Relaxed structures from a DFT study of the aqueous cleavage of the Si-O bond of Si(OH)2F-OSiH3 (a cluster model of SiO2) by F⁻; 1 further explicit water

They can include metastable forms and fragments. Learned potentials proposed many of the starting structures.

The reactants' complex (2 F, 7 H, 4 O and 2 Si atoms, charge -1, singlet), relaxed in B3LYP-D4 in a continuum of water:
15
pbc="F F F"
O -0.013 0.948 -1.112
Si 0.622 0.437 0.29
O -0.433 -0.196 1.323
F 1.348 1.706 0.99
O 1.836 -0.589 -0.013
Si 2.316 -2.149 -0.237
F -2.767 0.532 1.282
O -2.547 1.734 -0.955
H -0.954 1.294 -1.11
H -1.432 0.105 1.328
H 1.654 -3.028 0.756
H 3.784 -2.202 -0.062
H 1.956 -2.589 -1.606
H -2.727 1.31 -0.059
H -2.643 2.688 -0.816

The products' complex (2 F, 7 H, 4 O and 2 Si atoms, charge -1, singlet), relaxed in B3LYP-D4 in a continuum of water:
15
pbc="F F F"
O 0.898 1.165 -0.242
Si -0.365 1.268 0.877
O -1.622 2.348 0.616
F -1.168 0.037 -0.002
O 1.415 -1.144 -1.464
Si 0.28 -2.34 -1.437
F 0.479 2.506 1.732
O -0.363 0.273 2.227
H 1.652 1.74 -0.045
H 1.21 -0.28 -1.012
H -0.958 -1.97 -2.168
H -0.077 -2.755 -0.057
H 0.906 -3.495 -2.129
H -2.35 1.964 0.107
H 0.06 0.681 2.996

An intermediate (2 F, 7 H, 4 O and 2 Si atoms, charge -1, singlet), relaxed in B3LYP-D4 in a continuum of water:
15
pbc="F F F"
O 0.239 0.593 -2.39
Si 0.629 -0.24 -0.99
O 1.828 -1.409 -0.949
F -0.565 -1.465 -1.377
O -0.209 0.114 0.427
Si -1.579 -0.541 1.078
F 1.785 0.944 -0.621
O 0.768 2.219 1.982
H -0.458 0.162 -2.905
H 1.494 -2.298 -1.133
H -1.816 0.185 2.35
H -1.412 -1.983 1.38
H -2.757 -0.349 0.199
H 1.565 2.578 1.565
H 0.491 1.49 1.383
